Calculations on a surface Hf atom (bonded to 6 O, and to O of the adsorbate; 3.0 Å below the adsorbate-free surface's top heavy atom) beside intact adsorbed H2O2 on amorphous HfO2 with 6.7 OH per nm² (coverage 0.84 per nm²) with HSE06 ΔSCF on r²SCAN+rVV10 geometries (remark: its lab check passed, but had no case like this; one small patch, and a learned potential made the glass; less sure for a transition metal in a compound) yield a Hf 4f7/2 chemical shift referenced to the substrate's own Hf 4f7/2 line of 0.40 eV.
Calculations on an adsorbed Mo3 cluster on the basal plane of monolayer 1T-SnS2 (unreacted on the surface) with DFT (PBEsol) (remark: the same calculation in r2SCAN+rVV10 missed its lab check; a much lower form may have been missed; rests on an intact structure that is metastable against reacting with the surface; the flat form isn't level) yield an energy of the heaped or upright form less the flat-lying form of 1.62 eV.